Computed values

- Rb4RuO4 (space group #12), strained +1.12% in shear between [100] and [010]: SCAN+rVV10 net magnetic moment 0.2 μB per atom
- TiNbCu3Al3 (space group #99): DFT-PBEsol lowest optical phonon at the zone centre (negative if imaginary) 111.0 cm⁻¹, resistivity from phonons at 300 K (in the basal plane) 53.40 μΩ cm, resistivity from phonons at 300 K (along c) 74.04 μΩ cm, electron-phonon coupling constant λ 0.591, electrons' mean free path at 300 K 2.842 nm
- LiYAuGa (space group #216): DFT-r2SCAN formation energy -0.7 eV per atom
- ordered Mg0.4Zn0.6O (space group #119), 3 GPa: DFT-PBEsol theoretical smallest direct gap 1.375 eV [expt.: Mg0.4Zn0.6O (alloy, wurtzite, P63mc): optical gap = 4.35 eV (film, 298 K, direct-gap plot, excitonic edge, barrier layer, optical transmittance)]
- Ga4Al3Sb7 (space group #160): HISS volume 29 Å³ per atom
- Mg3NiPd2 (space group P4/mmm): DFT-HSE06 density of states within about 0.4 eV of the Fermi level 0.263 states/eV per atom
- LaTi2Zn (space group #99): DFT-HSE06 lowest optical phonon at the zone centre (negative if imaginary) 97.16 cm⁻¹
- Al6N4PAs (space group #156), with the lattice vectors of Ga6N4PAs: DFT-PBEsol density of states within about 0.4 eV of the Fermi level 0.123 states/eV per atom
- La2PtZnSi2 (space group #187): DFT-PBEsol formation energy -0.9 eV per atom
- ordered Hg0.8Zn0.2S (space group #119): Stillinger-Weber (force field) elastic constant C44 21.58 GPa, Poisson's ratio (Hill average) 0.363, longitudinal speed of sound in a polycrystal 3.766 km/s, transverse speed of sound in a polycrystal 1.749 km/s, elastic Debye temperature 203.4 K
- Er2In2S (space group #166): DFT-r2SCAN volume 27 Å³ per atom
- ordered In0.5Al0.5N (space group #156): DD-r²SCANH theoretical band gap 2.4 eV [expt.: In0.5Al0.5N (alloy, wurtzite, P63mc): optical gap = 2.56 eV (film, sputtered on sapphire, degenerate n-type 10^20-10^21 cm-3, Burstein-Moss shifted)]
- Zr2ZnGa (space group #123): DFT-PBEsol elastic Debye temperature 311.2 K
- CaIrRuGe2 (space group #119): revTPSS density of states within about 0.2 eV of the Fermi level 0.501 states/eV per atom
- AuIrO2 (space group #194): SevenNet-l3i5 (machine-learned potential) shear modulus (Hill average) 34.15 GPa, Young's modulus (Hill average) 96.91 GPa, elastic constant C11 259.6 GPa, elastic constant C12 191.8 GPa, elastic constant C13 162.9 GPa, elastic constant C33 244.1 GPa
- In4LiI5 (space group #166), with the lattice vectors of Ag4LiI5: DFT-PBEsol density of states within about 0.2 eV of the Fermi level 0.062 states/eV per atom
- Sn4PbSi3 (space group #160): DFT-HSE06 volume 30 Å³ per atom
- MoIr5 (space group Cmmm): DFT-HSE06 formation energy -0.3 eV per atom
- AlB4N5 (space group I-4m2), +2% uniaxial strain along [110]: DFT-PBEsol lowest optical phonon at the zone centre (negative if imaginary) 242.1 cm⁻¹, mean lattice thermal conductivity at 300 K 230.3 W/(m K), lattice thermal conductivity across the c axis at 300 K 283.6 W/(m K), mean lattice thermal conductivity at 300 K with a single isotope of each element 266.6 W/(m K)
- ordered In0.8Al0.2P0.4As0.6 (space group #160): DFT-HSE06 mean electron effective mass 0.07 electron masses
- HfPt2Ni (space group P4/mmm): MACE-MPA-0 (machine-learned potential) lowest optical phonon at the zone centre (negative if imaginary) 119.5 cm⁻¹
- Ba2ScSnO6 (space group #225): DFT-PBEsol (remark: without LO-TO splitting) highest zone-center phonon frequency 711 cm⁻¹
- ordered MgS0.5Te0.5 (space group #160), strained +1.5% in shear between [1-100] and [0001]: DFT-r2SCAN energy relative to the unstrained cell 0.254 meV/atom, shear stress 0.196 GPa
- SrSb2Sc2O7 (space group #155): DFT-r2SCAN volume 18 Å³ per atom